DFT results

| Formula | Case | Method | Remark | Result |
|---|---|---|---|---|
| fluorinated bixbyite Y2O3(111) (3.1 bridging F/nm²) after adsorption of 4.1 HF/nm² | reaction HF(g) → HF(surface, split or whole), 1.94 nm^2 surface supercell | HSE06//r²SCAN+rVV10 | not checked against measurements; a rebuilt layer, which a real surface needn't reach | mean differential reaction energy over the range from zero to this coverage -2.05 eV; incremental reaction energy, averaged from 3.1 per nm² up to this coverage -1.83 eV |
| rearranged form of bare C54-TiSi2(001), after adsorbing 5.1 N per nm² | reaction 1/2 N2(g) → N(surface), 1.57 nm^2 surface supercell | rev-vdW-DF2//r²SCAN+rVV10 | not checked against measurements; a rebuilt layer, which a real surface needn't reach | mean differential reaction energy over the range from zero to this coverage -1.54 eV; incremental reaction energy, averaged from 3.8 per nm² up to this coverage -1.52 eV |